Formula; Symmetry; Case; Theory; Formation energy (EF = Eg/2) [eV]
Ge1 O5 Pb3; P2₁, #4; oxygen-site vacancy (V_O), 2a site (0.12, 0.69, 0.89), most favorable growth conditions for the defect; r2SCAN with HSE06 band edges; 0.85